Calculated properties

Within PET-OMat-S (machine-learned potential), the Fe-Co-Pd-Ni compound Fe4Co2PdNi3 [Amm2, no. 38] (remark: without LO-TO splitting) is found to have a top zone-centre optical mode of 274 cm^-1.
1T-VTe2 [P-3m1] (spins ferromagnetic) was studied in r2SCAN+D3(BJ), where its N(E) within ~0.4 eV of EF equals 0.697 states/eV per atom, its spin polarization near EF equals 72.47 % and its max. atomic spin moment ms equals 1.524 μB.
Within vdW-DF2, magnesium thallium hafnium telluride (MgTl2HfTe4) [P4/nbm, no. 125] is found to have a volume of 38.5 Å³/atom.
Fe1 N1 O4 [C2, no. 5] was studied in HSE06, where its magnetic moment equals 0.00 μ_B/atom.